DFT results

* zinc-blende silicon carbide, Fe_C defect: HSE06 distance between Fe and its nearest neighbor C in the +3 charge state 2.04 Å, off-center displacement of Fe (charge state +3) 1.49 Å, distance between Fe and its nearest neighbor Si in the +2 charge state 2.16 Å, off-center displacement of Fe (charge state +2) 1.04 Å, distance between Fe and its nearest neighbor Si in the +1 charge state 2.10 Å, off-center displacement of Fe (charge state +1) 1.15 Å